Calculated properties

Compound & Case & Functional & Remark & Reaction energy (each species adsorbed separately) [eV] \\
\hline
the reaction CO2* → CO* + O* on Ru(10-15) precovered with 8.9 O per nm² & 1.35 nm² cell & rev-vdW-DF2 & not checked against measurements; the layer rearranges into a higher form than its reference, and a lower one may exist; the search may have missed a lower arrangement of the layer & 0.21 \\
conversion of surface-bound Zn(C$_{2}$H$_{5}$)$_{2}$ and MoOF$_{4}$ into surface-bound Zn(C$_{2}$H$_{5}$)$_{2}$F and MoOF$_{3}$ on Mo(110) & - & RPBE//rev-vdW-DF2 & this method puts whole depositions too far uphill; a bond is so stretched that an adsorbate may be little more than its pieces & -0.41 \\